Calculated properties

1. NiSn(PO4)2 [P21/m]: r2SCAN+U average phonon frequency of the Ni atoms 205 cm⁻¹, average phonon frequency of the Sn atoms 206 cm⁻¹, average phonon frequency of the P atoms 640 cm⁻¹, average phonon frequency of the O atoms 528 cm⁻¹
2. KLiThSe3 [Cmcm]: r2SCAN+rVV10 average second-order on-site IFC of K atoms 23 N/m, average second-order on-site IFC of Li atoms 54 N/m, average second-order on-site IFC of Th atoms 175 N/m, average second-order on-site IFC of Se atoms 87 N/m